Computed values

r²SCAN run on GePN3 (P21) finished: largest longitudinal e = 0.44 C/m², largest longitudinal d = 3.1 pC/N, largest shear d = 7.0 pC/N, size of hydrostatic d = 0.3 pC/N, largest longitudinal g = 38.8 mV m/N, largest thickness coupling k2 = 1.0 %